HfTiMoNi [F-43m]
functional: r²SCAN
lattice parameter a: 6.302 Å

SnPtO₄ [Cmmm]
functional: r²SCAN
lattice parameter a: 6.540 Å
lattice parameter b: 6.599 Å
c: 3.198 Å
mass density: 9.091 g cm⁻³
⟨dNN⟩: 2.010 Å
average distance between Sn and its 6 nearest neighbours: 2.054 Å

Zr5TaAsN5 [P1], far pair
functional: r²SCAN
lattice parameter a: 6.526 Å
lattice parameter b: 6.805 Å
c: 9.000 Å
shortest As–As distance: 3.554 Å

Mo₂CSi [P6̄m2]
functional: r²SCAN
lattice parameter a: 2.978 Å
c: 6.500 Å
mass density: 7.717 g cm⁻³
⟨dNN⟩: 2.293 Å
min. internuclear distance: 2.214 Å